Simulation summary

According to PBEsol, Zn3Rh2Y (space group Cmm2, #35) has a total magnetic moment per atom of 0.00 μ_B/atom.